crystal & system & functional & remark & harmonic frequency ω [cm⁻¹] \\
\hline
α-cristobalite SiO$_2$(101) with a single-silanol density of 4.9 nm⁻² & band of the O-H stretch of OH bonded to Ru and Si (one mode per cell) at the reacting site before the step O-Ru(C5H5)* + HCOOH → O-Ru(O2CH)* + CpH (earlier: RuCp2 binds at O-H and loses Cp as CpH), in-plane cell area of 1.6 nm² & rev-vdW-DF2 & such values missed their lab check in r2SCAN+rVV10 & 3664 \\